Bi$_3$AuPd$_{12}$ [P4/mmm, #123], point defect Ag$_{\mathrm{Pd}}$ (site 2 of 5), 1 in 24
functional: r2SCAN
density of electronic states g(E) within roughly 0.4 eV on either side of the Fermi level: 0.491 states/eV per atom

In2AlP2As [Cm], neutral Al vacancy (next to 1 As and 3 P), 36-atom cell
functional: LDA
remark: doubtful
net spin magnetic moment per cell: 0.496 μ_B
maximum local spin moment: 0.051 μ_B

ordered Zr$_{1.5}$Ti$_{1.5}$TaSi$_4$ [Pm, #6], neutral point defect V$_{\mathrm{Zr}}$ (site 1 of 3), 32-atom cell
functional: HISS
density of electronic states g(E) within roughly 0.4 eV on either side of the Fermi level: 0.308 states/eV per atom

Al$_2$FeSc(110) slab [P4/mmm, #123], 6.2 Å film
functional: rMS-RPBEl
total magnetic moment per atom: 0.64 Bohr magnetons per atom

NiMn$_5$ [P$\bar{6}$2m, #189]
functional: PBEsol
remark: without LO-TO splitting
top zone-centre optical mode: 303 1/cm

AlCuTi(11$\bar{2}$0) slab [P$\bar{6}$m2, #187], 8.4 Å film
functional: r²SCAN+rVV10
density of electronic states g(E) within roughly 0.2 eV on either side of the Fermi level: 0.921 states/eV per atom

Bi$_2$SrO$_4$ [C2/m, #12]
functional: HSE06+D3(BJ)
computed width of the largest electronic gap close to E$_F$: 3.977 eV
computed electronic gap between occupied and empty levels: 3.977 eV

AlNaI$_4$ [I$\bar{4}$, #82]
functional: PET-OMAD-S (machine-learned potential)
remark: doubtful: it relaxed to a cell whose proportions differ from the given one's by over 8%
C$_{44}$: 5.58 GPa
Poisson's ratio (Voigt–Reuss–Hill average): 0.149
longitudinal wave velocity of the polycrystalline aggregate: 1.596 km/s
transverse sound velocity v$_t$ of the polycrystalline aggregate: 1.025 km/s
elastic-constant Debye temperature T$_D$: 94.03 K

LiO$_2$ [Pa$\bar{3}$, #205]
functional: r²SCAN+D4
density of electronic states g(E) within roughly 0.4 eV on either side of the Fermi level: 1.201 states/eV per atom

SrLaAuIn [F-43m], neutral La-on-In antisite, 32-atom cell, from the pure elements
functional: PET-OMAD-S (machine-learned potential)
formation enthalpy: 1.42 eV

AlAu$_3$Mn$_2$ [P4mm, #99]
functional: MACE-MPA-0 (machine-learned potential)
formation energy: -0.15 eV atom⁻¹

Al$_8$RhNi$_3$ [Pm$\bar{3}$m, #221]
functional: HSE06
remark: doubtful: it includes the strain energy of another functional's geometry
ΔH$_{mix}$ relative to RhAl$_2$ (Fm$\bar{3}$m) and NiAl$_2$ (Fm$\bar{3}$m): 6.070 meV per atom

FeYB(100) slab [P4/nmm, #129], 3.5 Å film
functional: mBEEF
remark: doubtful
WF: 4.06 eV

CuCaSb [P6$_3$/mmc, #194], point defect Sr$_{\mathrm{Ca}}$, 1 in 8
functional: r2SCAN
density of electronic states g(E) within roughly 0.4 eV on either side of the Fermi level: 0.193 states/eV per atom

LaAgGa2 [Cmcm]
functional: PBEsol
transverse sound velocity v$_t$ of the polycrystalline aggregate: 2.378 km/s
elastic-constant Debye temperature T$_D$: 287.2 K

ZnIr$_3$V$_2$(101) slab [P4/mmm, #123], 10.7 Å film
functional: HSE06
remark: doubtful: it includes the strain energy of another functional's geometry
surface energy σ: 2.49 J/m^2

InAg$_2$Au [I$\bar{4}$m2, #119]
functional: r²SCAN+rVV10+SOC
remark: doubtful: it includes the strain energy of another functional's geometry
formation energy: -0.12 eV atom⁻¹

MgLu2TiO6 [P21/c], (010) surface, 5.5 Å film
functional: HSE06
computed direct band gap: 4.660 eV

Pb$_3$ZnCa$_5$(11$\bar{2}$0) slab [P6$_3$/mcm, #193], 9.4 Å film
functional: LDA
WF: 3.01 eV

orthorhombic Ru2Cl5I [Amm2], Pt-on-Ru substitution (Pt(Ru)), 1-in-8 replacement
functional: r²SCAN+rVV10
lattice parameter a: 5.746 Å
lattice parameter b: 10.68 Å
c-axis length: 6.415 Å
average distance from the dopant site to its 8 nearest neighbors: 2.573 Å
relative change in volume per atom: 1.690 %

VTi$_5$C$_2$N$_4$ [Cm, #8], point defect Hf$_{\mathrm{Ti}}$ (site 4 of 5), 1 in 15
functional: mBEEF
remark: doubtful: it includes the strain energy of another functional's geometry
substitution energy: -0.06 eV

MgZrAg, (110) film, about 12 Å thick (on the ordered crystal's own axes), with Au for the outermost Ag
functional: r2SCAN
WF: 3.96 eV

Y4BiTe3 [I4/mmm], (100) surface, 6.1 Å film
functional: HSE06
remark: doubtful: it includes the strain energy of another functional's geometry
surface energy σ: 0.33 J/m^2

Hf$_2$Si [I4/mcm, #140], point defect Mg$_{\mathrm{Si}}$, 1 in 8
functional: MACE-MPA-0 (machine-learned potential)
substitution energy: 3.40 eV